First-principles data

- Hf4N5 (C2/m): r²SCAN spectral width of the hyperbolic region 0.31 eV, chroma 28, L* value 51, redness (a*) 27, colour coordinate b* -5, smallest principal value of ħω_p 2.28 eV
- CsAsSe2 (Cm): an optimally tuned hybrid with spin-orbit coupling calculated bandgap 3.22 eV
- YCr2H6 (Pmma): PBEsol D_calc 4.75 g/cc, DOS at the Fermi level 0.28 per eV per atom
- cinnabar-type HgO, start: r²SCAN: GW (G0W0@r²SCAN) calculated bandgap 2.52 eV [lab value: HgO (Pnma): band gap = 2.21 eV (300 K)]